Calculated properties

BEEF-vdW gives ZrTi$_{2}$WC$_{4}$ (C2/m, No. 12) an average volume per atom of 10.9 Å3/atom.

r2SCAN+rVV10 predicts that Ta$_{2}$SnTe$_{6}$ (C2/m, No. 12) has an average volume per atom of 29.2 Å3/atom.

hybrid DFT (HSE06) gives orthorhombic Pt3ZnPbSb (Amm2) an average volume per atom of 19.7 Å3/atom.

DFT (r2SCAN) gives Sc2Rh4Pt2B (I4/mmm) an average volume per atom of 14.3 Å3/atom.